Computed values

Compound & Space group & System & Theory & Result \\
\hline
Be4MgS5 & P21 & (100)-oriented surface & r2SCAN+rVV10 & γ_surf 0.7 J m-2 \\
Au2PaSn & P63/mmc & - & r²SCAN & average volume per atom 22 Å³/atom \\